{"compound": "NiMo4V5", "space_group": "P4/mmm, No. 123", "method": "r2SCAN meta-GGA", "asymptotic Curie temperature [K]": 210}
{"compound": "Mn4BaO8", "space_group": "I4/m, No. 87", "method": "r2SCAN meta-GGA", "asymptotic Curie temperature [K]": 329}
{"compound": "CoCrTi", "space_group": "Imma, No. 74", "method": "r2SCAN meta-GGA", "asymptotic Curie temperature [K]": -5.9}
{"compound": "Al9MnSr", "space_group": "P63/mmc, No. 194", "method": "r2SCAN meta-GGA", "remark": "With all its spins parallel, the crystal lies 38 meV per spin above this order in r2SCAN, which is far more than in the model. So its spins don't follow the model, and none of these values can be relied on", "asymptotic Curie temperature [K]": 99}
{"compound": "Ba3NiRu2O9", "space_group": "P63/mmc", "method": "r2SCAN meta-GGA", "asymptotic Curie temperature [K]": -27}
{"compound": "Cu3BiO4", "space_group": "Pm-3n, No. 223", "method": "r2SCAN meta-GGA", "asymptotic Curie temperature [K]": 46}
{"compound": "VCa2O3", "space_group": "P-3m1, No. 164", "method": "r2SCAN meta-GGA", "asymptotic Curie temperature [K]": -649}
{"compound": "Zn9Co2Zr3", "space_group": "Immm, No. 71", "method": "r2SCAN meta-GGA", "asymptotic Curie temperature [K]": 165}
{"compound": "La3AlVSe7", "space_group": "P63", "method": "r2SCAN meta-GGA", "asymptotic Curie temperature [K]": -234, "maximum magnon velocity [km s⁻¹]": 27}
{"compound": "TiCr2S4", "space_group": "Cm, No. 8", "method": "r2SCAN meta-GGA", "asymptotic Curie temperature [K]": 95}
{"compound": "Mn4ZrMg", "space_group": "F-43m, No. 216", "method": "r2SCAN meta-GGA", "asymptotic Curie temperature [K]": -947}
{"compound": "EuPS3", "space_group": "P21/c", "method": "r2SCAN+U", "asymptotic Curie temperature [K]": 0.25}
{"compound": "MnEuI4", "space_group": "P2/m, No. 10", "method": "r2SCAN+U", "asymptotic Curie temperature [K]": -3.0}
{"compound": "Al4FeY", "space_group": "Pmma, No. 51", "method": "r2SCAN meta-GGA", "remark": "The state that began with all its spins parallel has moments of quite other sizes, and lies 33 meV per spin above this order in r2SCAN, which is far less than in the model. So its spins don't follow the model, and none of these values can be relied on", "asymptotic Curie temperature [K]": -176}
{"compound": "Ga2Co3Mo", "space_group": "P4/mmm, No. 123", "method": "r2SCAN meta-GGA", "asymptotic Curie temperature [K]": -574}
{"compound": "CoMg2Y2", "space_group": "C2/c, No. 15", "method": "r2SCAN meta-GGA", "asymptotic Curie temperature [K]": -41}
{"compound": "RuFeBa2O6", "space_group": "Fm-3m, No. 225", "method": "r2SCAN meta-GGA", "asymptotic Curie temperature [K]": -325}
{"compound": "NiCoP", "space_group": "F-43m, No. 216", "method": "r2SCAN meta-GGA", "remark": "The state that began with all its spins parallel has lost its moments, and lies 20 meV per spin above this order in r2SCAN, which is far less than parallel spins do in the model. So its spins don't follow the model, and none of these values can be relied on", "asymptotic Curie temperature [K]": -35}
{"compound": "IrAg2CsCl8", "space_group": "P-1, No. 2", "method": "r2SCAN meta-GGA", "asymptotic Curie temperature [K]": 102}
{"compound": "Mn3Ni", "space_group": "P63/mmc", "method": "r2SCAN meta-GGA", "asymptotic Curie temperature [K]": -1130}
{"compound": "Ni2CoCr", "space_group": "I-4m2, No. 119", "method": "r2SCAN meta-GGA", "asymptotic Curie temperature [K]": -818}
{"compound": "Zn2EuGe2", "space_group": "I4/mmm, No. 139", "method": "r2SCAN+U", "asymptotic Curie temperature [K]": 7.8}
{"compound": "WCoRu", "space_group": "Ima2", "method": "r2SCAN meta-GGA", "asymptotic Curie temperature [K]": 14}
{"compound": "Eu2BN2I", "space_group": "P21/m, No. 11", "method": "r2SCAN+U", "asymptotic Curie temperature [K]": 17}
{"compound": "Ir2CrTa", "space_group": "I4/mmm, No. 139", "method": "r2SCAN meta-GGA", "asymptotic Curie temperature [K]": -945}
{"compound": "Fe2ThGe2", "space_group": "I4/mmm, No. 139", "method": "r2SCAN meta-GGA", "remark": "With all its spins parallel, the crystal lies 11 meV per spin above this order in r2SCAN, which is far less than in the model. So its spins don't follow the model, and none of these values can be relied on", "asymptotic Curie temperature [K]": -153}
{"compound": "GaVHf", "space_group": "I4/mmm, No. 139", "method": "r2SCAN meta-GGA", "remark": "The state that began with all its spins parallel has lost its moments, and lies 44 meV per spin above this order in r2SCAN, which is far less than parallel spins do in the model. So its spins don't follow the model, and none of these values can be relied on", "asymptotic Curie temperature [K]": -874}
{"compound": "SnMnCa", "space_group": "P4/nmm, No. 129", "method": "r2SCAN meta-GGA", "asymptotic Curie temperature [K]": -1390}
{"compound": "EuLiSb", "space_group": "Pnma, No. 62", "method": "r2SCAN+U", "asymptotic Curie temperature [K]": -1.2}
{"compound": "Sn2RuLa2", "space_group": "C2/m, No. 12", "method": "r2SCAN meta-GGA", "asymptotic Curie temperature [K]": 119}
{"compound": "EuK2I4", "space_group": "Pbam, No. 55", "method": "r2SCAN+U", "asymptotic Curie temperature [K]": 0.46}
{"compound": "CuFeSc2C", "space_group": "P4/mmm, No. 123", "method": "r2SCAN meta-GGA", "asymptotic Curie temperature [K]": 100, "bandwidth of spin-wave excitations [meV]": 413}